At the HSE06 level, Cr on the Al site in wurtzite aluminum nitride (charge +1, spin 1, about C3v symmetry, nucleus: Al with 4 N at 1.88 to 1.93 Å, 3.13 Å from the atom with the most spin, mean of 6 alike) shows a ²⁷Al quadrupolar coupling constant of 4.12 MHz, an EFG asymmetry parameter η of 0.58, a net spin within the atom's Voronoi cell of 0.005 electrons, a spin-up minus spin-down s occupation in the atom's PAW sphere of 0.002 electrons and an integrated p spin density inside the atomic PAW sphere of 0.003 electrons.